interstitial H near the interface of nitrided SiO2 on 4H-SiC(11-20), 1.5 Å deep in the amorphous SiO2 measured from interface #2, number of bonds: 1 to N for charge +1 e, 1 to Si for charge -1 e by HISS (remark: one site in one model; shallow levels aren't counted; its depth differs with its charge) → trap charge state in equilibrium with EF at Ev of 4H-SiC 1 e, most stable charge state when EF lies at the CBM of 4H-SiC -1 e